formula, space group, theory, result
Co4 Ge3 Si1 V2, Amm2, r2SCAN meta-GGA, E_f -0.02 eV atom⁻¹
Bi2 P1 Sb1 Sn2 Zn2, P1, DFT (PBEsol), atomic volume 29.9 Å³/atom